First-principles data

tetragonal Fe₂YGeSi in I4mm, #107, -0.75% isotropic strain within the (001) plane / PBEsol+DMFT / largest lasting moment of a d shell in the paramagnet 0.499 μB / largest instantaneous moment of a d shell 1.769 μB / mass enhancement of the quasiparticles 1.555
ilmenite-type MnCoO₃ / PBEsol+DMFT / largest lasting moment of a d shell in the paramagnet 2.955 μB / largest instantaneous moment of a d shell 3.135 μB